Computed values

Task: estimate the r²SCAN + T-matrix and Boltzmann transport result for the arsenic interstitial in AlN (charge state -1, free-carrier scattering neglected, defect concentration 1 × 10²⁰ cm⁻³, directionally averaged) (remark: this method missed its lab check on dopants that give free carriers; the defect's scattering is probably a little low; rough, as an atom is too loosely held to be harmonic).
Answer: lattice thermal conductivity at 300 K (free paths limited by boundaries to 20 nm) 23.4 W/(m K), lattice thermal conductivity at 300 K (free paths limited by boundaries to 100 nm) 40.6 W/(m K) and lattice thermal conductivity at 300 K (free paths limited by boundaries to 1000 nm) 53.0 W/(m K)

Task: estimate the HSE06 (partly with r²SCAN force constants) + T-matrix and Boltzmann transport result for a substitutional bismuth impurity in Si (defects of charge +1 at 1 × 10²⁰ cm⁻³, no scattering by free electrons or holes) (remark: the same calculation in r2SCAN missed its lab check on dopants that give free carriers; from a small supercell, whose images affect the defect strongly).
Answer: lattice thermal conductivity at 300 K (with only the defect's mass change) 59.7 W/(m K) and lattice thermal conductivity at 300 K (with only the defect's force-constant change) 145 W/(m K)

Q: What does HSE06 (partly with r²SCAN force constants) + T-matrix and Boltzmann transport give for substitutional gallium on the carbon site in 3C-SiC (q = -1, without phonon-carrier scattering) (remark: the same calculation in r2SCAN missed its lab check on dopants that give free carriers; the defect's scattering is probably a little low; may not be converged in the phonon mesh; rough, as it's largely extrapolated to long waves)?
A: The lattice thermal conductivity at 300 K (1e21 defects/cm³) is 82.4 W/(m K).

Q: What does PBEsol (partly with r²SCAN force constants) + T-matrix and Boltzmann transport give for substitutional beryllium on the gallium site in GaAs (defects of charge -1 at 1 × 10²⁰ cm⁻³, no scattering by free electrons or holes) (remark: the same calculation in r2SCAN missed its lab check on dopants that give free carriers; the defect's scattering is probably a little low)?
A: The lattice thermal conductivity at 300 K (free paths limited by boundaries to 20 nm) is 5.29 W/(m K), the lattice thermal conductivity at 300 K (free paths limited by boundaries to 100 nm) is 10.9 W/(m K) and the lattice thermal conductivity at 300 K (free paths limited by boundaries to 1000 nm) is 20.3 W/(m K).

Q: What does r²SCAN + T-matrix and Boltzmann transport give for P on O's site in ZnInGaO4 [R3m] (ordered model, (3 Ga + 1 Zn)-coordinated O site, charge +1, P relaxed off the site, no free-carrier scattering, averaged over directions) (remark: this method missed its lab check on dopants that give free carriers; the defect's scattering is probably a little low; the real, disordered material conducts heat much less well)?
A: The lattice thermal conductivity at 300 K (1e17 defects/cm³) is 24.8 W/(m K), the lattice thermal conductivity at 300 K (1e18 defects/cm³) is 24.7 W/(m K), the lattice thermal conductivity at 300 K (1e19 defects/cm³) is 23.7 W/(m K), the lattice thermal conductivity at 300 K (1e20 defects/cm³) is 18.8 W/(m K) and the lattice thermal conductivity at 300 K (1e21 defects/cm³) is 10.3 W/(m K).

Task: estimate the PBEsol (partly with r²SCAN force constants) + T-matrix and Boltzmann transport result for substitutional nitrogen on the oxygen site in MgO (defect charge +1, spin moment 2 μB, phonon-electron scattering not included) (remark: the same calculation in r2SCAN missed its lab check on dopants that give free carriers; the defect's scattering is probably a little low; leaves out scattering by the defect's spin or reorientation; sensitive to a small gap between the defect's levels).
Answer: lattice thermal conductivity at 300 K (1e17 defects/cm³) 54.2 W/(m K), lattice thermal conductivity at 300 K (1e18 defects/cm³) 53.8 W/(m K), lattice thermal conductivity at 300 K (1e19 defects/cm³) 50.8 W/(m K), lattice thermal conductivity at 300 K (1e20 defects/cm³) 36.3 W/(m K) and lattice thermal conductivity at 300 K (1e21 defects/cm³) 13.4 W/(m K)

Q: What does HSE06 (partly with r²SCAN force constants) + T-matrix and Boltzmann transport give for Ag on Al's site in alpha-Al2O3 [R-3c] (charge -2, Ag relaxed off the site, no free-carrier scattering, 1e20 defects/cm³, averaged over directions) (remark: the same calculation in r2SCAN missed its lab check on dopants that give free carriers; the defect's scattering is probably a little low; may not be converged in the phonon mesh)?
A: The lattice thermal conductivity at 300 K (with only the defect's force-constant change) is 28.9 W/(m K).

Q: What does r²SCAN + T-matrix and Boltzmann transport give for Bi on C's site in C [Fd-3m] (charge +1, no free-carrier scattering) (remark: this method missed its lab check on dopants that give free carriers)?
A: The lattice thermal conductivity at 300 K (1e17 defects/cm³) is 2310 W/(m K), the lattice thermal conductivity at 300 K (1e18 defects/cm³) is 2110 W/(m K), the lattice thermal conductivity at 300 K (1e19 defects/cm³) is 1370 W/(m K) and the lattice thermal conductivity at 300 K (1e20 defects/cm³) is 401 W/(m K).

Task: estimate the HSE06 (partly with r²SCAN force constants) + T-matrix and Boltzmann transport result for the hydrogen interstitial in zinc-blende GeSi (ordered structure, -1 charge state, defect concentration 1×10²⁰ cm⁻³, electron-phonon scattering neglected) (remark: the same calculation in r2SCAN missed its lab check on dopants that give free carriers; from a small supercell, whose images affect the defect strongly; the real, disordered material conducts heat much less well).
Answer: lattice thermal conductivity at 300 K (with only the defect's force-constant change, as if it had no mass) 85.0 W/(m K)

Q: What does HSE06 (partly with r²SCAN force constants) + T-matrix and Boltzmann transport give for the fluorine interstitial in ZnO (defects of charge -1 at 1 × 10²⁰ cm⁻³, no scattering by free electrons or holes) (remark: the same calculation in r2SCAN missed its lab check on dopants that give free carriers; the defect's scattering is probably a little low)?
A: The lattice thermal conductivity at 300 K (perpendicular to c) is 41.9 W/(m K) and the lattice thermal conductivity at 300 K (along c) is 43.3 W/(m K).

Q: What does r²SCAN + T-matrix and Boltzmann transport give for substitutional carbon on the oxygen site in monoclinic Ga2O3 (triply coordinated O position with two Ga neighbors on tetrahedral sites, C shifts off-site during optimization, much like an interstitial next to a vacancy, +4 charged defects at 1×10²⁶ m⁻³, no scattering by free electrons or holes, mean over directions) (remark: this method missed its lab check on dopants that give free carriers; rough, as a distortion around the defect is nearly unstable)?
A: The lattice thermal conductivity at 300 K (with only the defect's mass change) is 18.7 W/(m K).

Task: estimate the HSE06 (partly with r²SCAN force constants) + T-matrix and Boltzmann transport result for substitutional platinum on the gallium site in GaN (zero charge, 3 unpaired e⁻, directional avg.) (remark: the same calculation in r2SCAN missed its lab check; leaves out scattering by the defect's spin or reorientation).
Answer: lattice thermal conductivity at 300 K (1e17 defects/cm³) 237 W/(m K), lattice thermal conductivity at 300 K (1e18 defects/cm³) 225 W/(m K), lattice thermal conductivity at 300 K (1e19 defects/cm³) 184 W/(m K), lattice thermal conductivity at 300 K (1e20 defects/cm³) 96.4 W/(m K) and lattice thermal conductivity at 300 K (1e21 defects/cm³) 30.6 W/(m K)

Task: estimate the r²SCAN + T-matrix and Boltzmann transport result for the oxygen interstitial in cubic BAs (neutral charge state, defect density 1×10²⁰ cm⁻³) (remark: this method missed its lab check; rough, as an atom is too loosely held to be harmonic).
Answer: lattice thermal conductivity at 300 K (free paths limited by boundaries to 20 nm) 20.0 W/(m K), lattice thermal conductivity at 300 K (free paths limited by boundaries to 100 nm) 58.7 W/(m K) and lattice thermal conductivity at 300 K (free paths limited by boundaries to 1000 nm) 131 W/(m K)

Q: What does HSE06 (partly with r²SCAN force constants) + T-matrix and Boltzmann transport give for substitutional lithium on the aluminum site in AlAs (defects of charge -2 at 1 × 10²⁰ cm⁻³, no scattering by free electrons or holes) (remark: the same calculation in r2SCAN missed its lab check on dopants that give free carriers; the change in the bonds probably reaches beyond the atoms calculated)?
A: The lattice thermal conductivity at 300 K (with only the defect's mass change) is 86.5 W/(m K).

Task: estimate the PBEsol (partly with r²SCAN force constants) + T-matrix and Boltzmann transport result for substitutional sulfur on the nitrogen site in cubic BN (q = +1, without phonon-carrier scattering) (remark: the same calculation in r2SCAN missed its lab check on dopants that give free carriers; the defect's scattering is probably a little low).
Answer: lattice thermal conductivity at 300 K (1e17 defects/cm³) 868 W/(m K), lattice thermal conductivity at 300 K (1e18 defects/cm³) 858 W/(m K), lattice thermal conductivity at 300 K (1e19 defects/cm³) 786 W/(m K), lattice thermal conductivity at 300 K (1e20 defects/cm³) 535 W/(m K) and lattice thermal conductivity at 300 K (1e21 defects/cm³) 249 W/(m K)

Q: What does PBEsol (partly with r²SCAN force constants) + T-matrix and Boltzmann transport give for interstitial H in β-Si3N4 [P63/m] (charge +1, no free-carrier scattering, 1e20 defects/cm³) (remark: the same calculation in r2SCAN missed its lab check on dopants that give free carriers; the defect's scattering is probably a little low; this method makes the pure crystal's conductivity far too high)?
A: The lattice thermal conductivity at 300 K (perpendicular to c) is 101 W/(m K) and the lattice thermal conductivity at 300 K (along c) is 219 W/(m K).